First-principles data

monoclinic La5O2NS4 [C2/m]
functional: HSE06+D3
theoretical band gap Eg: 2.24 eV